Calculated properties

Compound & Case & Method & Remark & Result \\
\hline
β-Ga2O3 (C2/m) with Cl on 5.56% of the O sites (3.2×10²¹ cm⁻³) & periodic array of neutral dopants, site beside 3 Ga (1 of them tetrahedral), at the undoped r2SCAN lattice, site symmetry m & DFT (r2SCAN) & not checked against measurements & interatomic distance from Cl averaged over its first nearest neighbors (1NN) 2.341 angstrom; shortest nearest-neighbour bond length at the chlorine atom 2.288 angstrom; longest bond length around Cl 2.368 angstrom; displacement Δr of Cl relative to the host lattice site 0.44 angstrom; mean bond distance between the atom to be replaced and its first neighbours in the perfect host crystal 1.909 angstrom \\
In2O3 (Ia-3) with Cl on 4.17% of the O sites (1.9×10²¹ cm⁻³) & periodic array of neutral dopants, at the undoped r2SCAN lattice, site symmetry 1 & DFT (r2SCAN) & not checked against measurements & interatomic distance from Cl averaged over its first nearest neighbors (1NN) 2.518 angstrom; shortest nearest-neighbour bond length at the chlorine atom 2.398 angstrom; longest bond length around Cl 2.662 angstrom; displacement Δr of Cl relative to the host lattice site 0.30 angstrom; mean bond distance between the atom to be replaced and its first neighbours in the perfect host crystal 2.188 angstrom \\
2H-phase WS2 (P63/mmc) with 1% Cl-for-S substitution (dopant concentration 3.7×10²⁰ cm⁻³) & bulk layered crystal, periodic array of neutral dopants, at the undoped r2SCAN+rVV10 lattice, site symmetry 3m & r2SCAN+rVV10 & not checked against measurements & interatomic distance from Cl averaged over its first nearest neighbors (1NN) 2.506 angstrom; displacement Δr of Cl relative to the host lattice site 0.11 angstrom; mean bond distance between the atom to be replaced and its first neighbours in the perfect host crystal 2.409 angstrom \\